Computed values

| Crystal | Symmetry | Case | Method | Result |
|---|---|---|---|---|
| cubic CrRh3 | Pm-3m | +1.2% uniaxial strain along [111] | LDA | mean density of states in a window of roughly ±0.2 eV centred on EF 0.996 states/eV per atom; Fermi velocity averaged over the Fermi surface 4.683 10⁵ m/s; spin polarization ratio near the Fermi energy 37.46 %; maximum site-projected spin moment 1.842 Bohr magnetons |
| Ta6PtAl | Pm-3 | - | PBEsol | mean density of states in a window of roughly ±0.2 eV centred on EF 1.227 states/eV per atom; shear modulus (VRH average) 101.9 GPa; aggregate Young's modulus Y (VRH) 264.7 GPa; elastic constant C11 411.2 GPa; elastic constant C12 123.0 GPa; elastic constant C44 80.59 GPa |